Simulation summary

## tetragonal P4mm BaTiO3(001) ferroelectric capacitor with Al(001) electrodes under short-circuit boundary conditions, 16 cation planes thick, ending in TiO2 below and BaO above, fcc Al strained to fit the film, started as one domain, polarized toward the top interface, polarity named as it started, at the interface that the polarization points toward
r2SCAN+rVV10 results
remark: not checked against measurements; the film split into two opposed domains, so its polarization and field are only means; an electrode reconstructed
distance between the film's outermost cation plane and the first electrode plane: 2.81 angstrom
electrode rumpling (first atomic layer): 1.01 angstrom
QTAIM charge per unit area on the closer half of the electrode: 3.24 e/nm²
Bader atomic charge averaged over the film's outermost O atoms: -1.58 e
maximum protrusion of film oxygen beyond the film's outermost cations: 0.53 angstrom

## zero-bias MIM junction of FE Hf0.5Zr0.5O2(001) (Pca2_1) with Mo(110) on both sides, 8 cation planes thick, ordered alloy, bcc Mo strained to fit the film, abrupt single-domain model, polarization counted from cubic fluorite, with Mg in place of all the outermost cations and 1 O removed for each outermost cation at its top interface, polarized away from the top interface, at the interface that the polarization points toward
r2SCAN+rVV10 results
remark: not checked against measurements; the film became distorted at an interface; the film reconstructed here
distance between the film's outermost cation plane and the first electrode plane: 2.60 angstrom
electrode rumpling (first atomic layer): 0.32 angstrom
QTAIM charge per unit area on the closer half of the electrode: 0.62 e/nm²
Bader atomic charge averaged over the film's outermost O atoms: -1.26 e
maximum protrusion of film oxygen beyond the film's outermost cations: 1.08 angstrom